DFT results

When AuCu₂GaSc₄ (#166) is calculated with DFT (PBEsol), the mean density of states in a window of roughly ±0.4 eV centred on EF is 0.766 states/eV per atom.

When a neutral Mn vacancy (6-fold site) in Mn3Al2B2 (Cmmm) (35-atom cell, from the pure elements) is calculated with DFT (r2SCAN) (remark: doubtful), the formation energy is 1.09 eV.

When a substitutional Hf impurity at the Ta site in TaW₇ (#200) (1 in 8) is calculated with OFR2 (remark: doubtful), the mean density of states in a window of roughly ±0.4 eV centred on EF is 0.520 states/eV per atom.

We ran r²SCAN+SOC on Nb substituting for Ti (3-fold site) in Ti2WC2 (R3m) (1 in 14) and found that its mean density of states in a window of roughly ±0.4 eV centred on EF is 0.271 states/eV per atom.

When a substitutional Sc impurity at the Ti site in Cr₄TaTi (#216) (1 in 4) is calculated with r²SCAN+SOC, the mean density of states in a window of roughly ±0.4 eV centred on EF is 0.611 states/eV per atom.

When a neutral N vacancy (next to 6 Sc) in ScInN2 (Pmmm) (24-atom cell) is calculated with DFT (PBEsol), the computed maximum gap around the Fermi energy is 0.396 eV and the computed energy separation between the highest filled and lowest empty states is 0.000 eV.

When the (100) face of CaCu₄Mg₂ (#140) (7.7 Å film) is calculated with hybrid DFT (HSE06) (remark: doubtful: it includes the strain energy of another functional's geometry), the E_surf is 0.94 J/m^2.

When the (11-20) face of CaPb₂Te₃ (#164) (11.3 Å film) is calculated with HISS, the E_vac − E_VBM is 4.95 eV.

We ran hybrid DFT (HSE06) on the (001) surface of Ba3Pd2Zn4 (C2/m) (8.8 Å film) and found that its computed band gap is 0.00 eV.

When a neutral O interstitial in ZnNbF6 (P312) (24-atom cell) is calculated with DFT (r2SCAN), the maximum host-atom displacement is 2.137 Å.

We ran r²SCAN+SOC on MgO₆W₂ (#31) and found that its mean density of states in a window of roughly ±0.4 eV centred on EF is 0.322 states/eV per atom.

We ran r²SCAN+D3(BJ)-ATM on the (101) surface of TiPd3Zn2 (P4/mmm) (11.0 Å film) and found that its mean density of states in a window of roughly ±0.2 eV centred on EF is 0.461 states/eV per atom, its spin polarisation near the Fermi level is 23.33 % and its largest local magnetic moment (spin contribution) is 0.892 μ_B.

We ran DFT-LDA on Ag₃LaZn₂ (#191) and found that its mean density of states in a window of roughly ±0.4 eV centred on EF is 0.545 states/eV per atom.

We ran TM on W₂C (tungsten semicarbide) (#60) and found that its mean density of states in a window of roughly ±0.4 eV centred on EF is 0.477 states/eV per atom.

We ran DFT (PBEsol) on a neutral Se vacancy in ScSe₂Y (#164) (36-atom cell) and found that its mean density of states in a window of roughly ±0.4 eV centred on EF is 0.669 states/eV per atom.

We ran hybrid DFT (HSE06) on a two-dimensional structure of S₄Se₂Sn₃ and found that its E_vac − E_CBM is 4.98 eV.

We ran hybrid DFT (HSE06) on the (110) surface of InGeI3 (Cmcm) (8.3 Å film) and found that its computed band gap is 2.67 eV.

We ran PET-OMat-S (machine-learned potential) on a neutral C interstitial in C₇Hf₆Ti (#166) (42-atom cell, from the pure elements) and found that its formation energy is 2.47 eV.

In experiments on undoped PtS (P42/mmc), the optical gap is 0.8 eV (300 K, direct). When a substitutional Be impurity at the Pt site in cooperite (platinum monosulfide) (1 in 16) is calculated with hybrid DFT (HSE06), the computed maximum gap around the Fermi energy is 1.514 eV and the computed energy separation between the highest filled and lowest empty states is 1.514 eV.

We ran hybrid DFT (HSE06) on a neutral Y vacancy in LaYRh4Si4 (P4/mmm) (40-atom cell, from the pure elements) (remark: doubtful: it includes the strain energy of another functional's geometry) and found that its formation energy is 4.82 eV.

We ran DFT (r2SCAN) on the (110) surface of Sc4NiCu3 (P4/mmm) (11.2 Å film) and found that its work function φ is 3.51 eV.

We ran DFT (r2SCAN) on AsNa₁₀O₈PTe₂ (#115) and found that its ΔH_mix relative to Na₅PO₄Te (P4/nmm) and Na₅AsO₄Te (P4/nmm) is 0.729 meV atom⁻¹.

When Br₂InRb (#15) is calculated with LAK, the average electron effective mass is 0.59 m₀.

We ran r²SCAN+SOC on a substitutional Sc impurity at the Pt site (next to 3 Pt and 3 Te) in mitrofanovite Pt₃Te₄ (1 in 12) and found that its mean density of states in a window of roughly ±0.4 eV centred on EF is 0.384 states/eV per atom.

When PtIrCu2Al6 (Cm) is calculated with DFT (PBEsol), the V/N is 15.1 Å³ per atom.

When the (11-20) face of ordered Cs₀.₅Na₂.₅Bi (#156) (10.9 Å film) is calculated with hybrid DFT (HSE06), the computed smallest direct gap is 0.508 eV.

We ran DFT (PBEsol) on CaMgCu2P2 (P-3m1) and found that its elastic tensor component C33 is 96.01 GPa, its elastic tensor component C44 is 35.38 GPa, its Hill-averaged Poisson ratio is 0.267, its longitudinal sound velocity vl (polycrystalline) is 5.867 km s⁻¹, its transverse sound velocity vt of the polycrystalline aggregate is 3.308 km s⁻¹ and its θD from the mean sound velocity is 432.0 K.

When the (010) face of ordered Ga₀.₂Al₀.₈As₀.₄Sb₀.₆ (#8) (6.3 Å film) is calculated with DFT-LDA (remark: doubtful: it includes the strain energy of another functional's geometry), the E_surf is 0.81 J/m^2.

We ran DFT (r2SCAN) on a substitutional B impurity at the C site (next to 3 Si and 1 Ti) in C₄NbSiTi₂ (#156) (1 in 16) and found that its unit-cell parameter a is 3.305 Å, its length of lattice vector c is 10.83 Å, its avg. dopant–NN distance (4 neighbors) is 2.046 Å and its relative change in volume per atom is 1.282 %.

We ran hybrid DFT (HSE06) on the (110) surface of MnRhSb (F-43m) (4.2 Å film) (remark: doubtful: it includes the strain energy of another functional's geometry) and found that its E_surf is 1.11 J/m^2.

When a sheet of WMo2Se4Te2 (Cm) (2 layers) is calculated with N12-SX (remark: doubtful), the E_vac − E_VBM is 5.59 eV.

We ran DFT (PBEsol) on a neutral Al vacancy (site 2 of 3) in Al₃Rh₄Ti (#123) (32-atom cell) and found that its mean density of states in a window of roughly ±0.4 eV centred on EF is 0.383 states/eV per atom.